Computed values

At the r2SCAN meta-GGA level, orthorhombic PdCu2Ga3 (Pmc2_1, #26) shows an imaginary part of the interband dielectric function at 3 eV of 14 and an imaginary part of the interband dielectric function at 5 eV of 7.8.
At the r2SCAN+U+rVV10 level, tetragonal Mn3In4Cl10 (I4/mmm, #139) shows an E_hull of 33 meV atom⁻¹ and a mass density of 3.69 g/cm3.
According to r2SCAN meta-GGA, orthorhombic LuBiO3 (Pnma, #62) has a c-axis hole effective mass of 1.4 mₑ, a hole effective mass along the b axis of 2.1 mₑ and an effective hole mass parallel to a of 2.2 mₑ.
At the r2SCAN meta-GGA level, hexagonal TiTaGeC (P6_3mc, #186) shows an average atomic basin volume of titanium from Bader analysis of 9.3 Å³, an average atomic basin volume of tantalum from Bader analysis of 13.1 Å³, an average atomic basin volume of germanium from Bader analysis of 20.2 Å³ and an average atomic basin volume of carbon from Bader analysis of 12.1 Å³.
According to r2SCAN meta-GGA, orthorhombic MoCo2Rh (Ama2, #40) has a plasma energy ħω_p of 2.45 eV, a r.m.s. Fermi speed of 2.19 ×10⁵ m/s, a λ × ρ0 of 21.3 ×10⁻¹⁶ Ω m², a lowest free-carrier plasma energy of 2.18 eV, a largest principal plasma frequency of 2.72 eV and a ρλ product along the best axis of 17.0 ×10⁻¹⁶ Ω m².
At the r2SCAN shifted to the HSE06 gap level, trigonal Tm2O2(CN2) (P-3m1, #164) shows a zero-frequency electronic refractive index of 1.94, an electronic part of the relative permittivity (εel) of 3.78, a refractive index at 589 nm of 1.98, a double refraction at long wavelengths of 0.337, a birefringence at a wavelength of 589 nm of 0.368 and a νd of 40.
At the r2SCAN meta-GGA level, tetragonal Zr2AgIn (I4/mmm, #139) shows a G-modulus of 47.9 GPa, a Young's modulus of 124 GPa, a transverse contraction ratio of 0.29, a mass density of 8.00 g/cm3, a modulus of hydrostatic compression of 97.5 GPa and a universal anisotropy factor AU of 1.1.
According to r2SCAN+U+rVV10, triclinic KHg2MnBr8 (P-1, #2) has a magnetization M of 0.33 μB per atom.
At the r2SCAN meta-GGA level, YMnCoSi2 (I-4m2) shows a G-modulus of 77.0 GPa, a Young's modulus of 192 GPa, a transverse contraction ratio of 0.25, a mass density of 5.59 g/cm3, a modulus of hydrostatic compression of 127 GPa and a universal anisotropy factor AU of 0.17.
According to r2SCAN+U, rhombohedral Cu3(PO4)F3 (R3, #146) has a ΔHf of -1.68 eV per atom.
According to r2SCAN + spin-orbit coupling, hexagonal LiBa2AgP2 (P-6m2, #187) has a spin splitting ΔEVB of 0.00 meV, a spin splitting ΔCB of 7 meV and a conduction-band spin-splitting coefficient α of 0.14 eV Å.
At the r2SCAN meta-GGA level, T′-neodymium cuprate shows an effective mass of conduction electrons within the a–b plane of 0.54 mₑ.